Calculated properties

PBE predicts that SrIn2P2 (P63/mmc) (+1.5% uniaxial strain along [0001]) has a mean electron mass of 0.07 electron masses.